DFT results

gallium arsenide (space group F-43m), Zn interstitial at the As-core 90° Shockley partial dislocation, Burgers vector 1/6⟨112⟩, line along ⟨110⟩, glide plane (111), core structure: glide set, with the double-period reconstruction, one defect per 16.0 Å of line by HSE06 on r2SCAN geometries (remark: the same calculation in r2SCAN missed its lab check in Si; the core shifts or is rebuilt, so it depends on the defects' spacing) -> defect–dislocation binding energy for q = 0, positive for attraction 1.61 eV
Si (space group Fd-3m), interstitial Si at the Frank partial of interstitial type, Burgers vector 1/3⟨111⟩, line along ⟨110⟩, fault plane (111), core structure: 5/7 ring, with every atom fourfold, one defect per 15.4 Å of line by r²SCAN (remark: this method missed its lab check) -> defect–dislocation interaction energy at EF = Eg/2 above the VBM, attraction counted as positive, charge 0 at the core and +2 in bulk 2.80 eV, defect–dislocation binding energy for q = 0, positive for attraction 2.91 eV
silicon carbide (space group P6_3mc), Al_Si at the C-core 90° Shockley partial in the basal plane, 4H polytype, Burgers vector 1/3⟨1-100⟩, line along ⟨11-20⟩, glide plane (0001), core structure: glide set, with the double-period reconstruction, one defect per 12.3 Å of line by r²SCAN (remark: this method missed its lab check in Si) -> defect–dislocation binding energy at EF = EV + 0.48 eV, positive for attraction 0.49 eV, defect–dislocation binding energy at EF = EV + 2.4 eV, positive for attraction 0.49 eV